amorphous InGaZnO4 (a-InGaZnO4), O atom (neighbours Ga at 1.89 Å (which has 4 O), Zn at 2.06 Å (4 O), Zn at 2.08 Å (3 O), In at 2.17 Å (5 O); 2.83 Å from the defect) at interstitial H (charge -1; as H on metal; nearest metals Zn at 1.6 Å, Zn at 1.7 Å, Zn at 3.0 Å, Ga at 3.1 Å and Zn at 3.2 Å) / r²SCAN ΔSCF (remark: not checked against measurements; a learned potential made the glass; usually not the lowest form at this charge; without the cell's charged background, about 0.2 eV higher per unit of positive charge) / O 1s chemical shift in binding energy, referenced to the average of all O sites in the defect-free film: 0.29 eV
Co (P6_3/mmc), (0001) cleavage through a layer of substitutional Mg on Co sites, 4.78 Mg per nm² or 1 per 4 primitive cells of the plane, neutral cell, cut between atomic planes 1.98 Å apart / DFT (PBEsol) (remark: not checked against measurements) / change in rigid work of separation per Mg atom relative to the pure crystal: -0.66 eV / maximum traction under rigid separation: 32.2 GPa / relative change in peak traction with respect to the pure crystal: -11.4 %
NH-functionalized TiN(111) with all sites of the next N plane taken by NH, reaction N-H* + MoO2Cl2 → N-MoOCl2(OH)*, 0.93 nm² cell / RPBE//r²SCAN+rVV10 (remark: r2SCAN+rVV10 missed its lab check on barriers; crowded by its periodic images; the adsorbed molecule is an ion) / surface reaction barrier starting from the adsorbed state: 0.92 eV
clean NiSi(010) surface (indexed in Pnma with b as the shortest axis), Cl atom (bonded to Si of the surface) of reacted SiMe3Cl (split into C3H9Si (on Si) and Cl (on Si)), coverage 0.89 per nm² / PBEsol ΔSCF on r²SCAN+rVV10 geometries (remark: its lab check passed, but had no case like this; the thin slab distorts; the surface is metastable, as it has a lower form; other products may be lower) / binding energy of the Cl 2p3/2 photoemission line (zero at the Fermi level, calibrated using one measured line): 198.70 eV
Si(111) capped by a monolayer of H, one on each topmost Si, etch step (*Si)2SiF2 + HF(g) + H2O(g) → (*Si)SiF3 + *SiH + H2O(g) (HF breaking the Si-Si back bond, with H2O as the proton's relay; once the site has reacted with 1 HF), 1.15 nm² cell / transition-state theory on RPBE//r²SCAN+rVV10 (remark: r2SCAN+rVV10 missed its lab check on barriers; a lower path may exist) / log10(k/s⁻¹) from the adsorbed state at 25 °C: -18.8
SiH3 on Si-terminated C54 TiSi2(111) with a preadsorbed chlorine density of 10.3 × 10¹⁴ atoms/cm², 1.36 nm² cell / r²SCAN+rVV10//rev-vdW-DF2 (remark: the same calculation in rev-vdW-DF2 missed its lab check on clean surfaces; the surface itself rearranges; the layer rearranges into a lower form than its reference; the layer has a lower arrangement that the search missed; may include a further rebuilding of the surface) / formation energy (reference species: SiH4(g), H2(g)): 0.28 eV / adsorption energy difference from the bare surface (positive if weaker): 0.70 eV
Be + I system (two neutral atoms in free space), lowest electronic state found, relative to the separate atoms / scalar-relativistic Hartree-Fock (remark: not checked against measurements) / interaction energy ΔE_int at 0.45 Å: 655.3 eV / interaction energy ΔE_int at 0.5 Å: 499.2 eV / interaction energy ΔE_int at 0.6 Å: 296.6 eV / interaction energy ΔE_int at 0.7 Å: 181.6 eV / interaction energy ΔE_int at 0.8 Å: 116.1 eV / interaction energy ΔE_int at 0.9 Å: 77.24 eV
the gas-phase reaction V(OH)4 → V(OH)3 + OH / a collision-limit estimate on ωB97M-V//PBE0-D3(BJ) (remark: not checked against measurements) / common logarithm of an upper bound on the high-pressure-limit rate constant in s⁻¹ at 200 °C: -21.4 / common logarithm of an upper bound on the high-pressure-limit rate constant in s⁻¹ at 300 °C: -14.3 / common logarithm of an upper bound on the high-pressure-limit rate constant in s⁻¹ at 400 °C: -9.4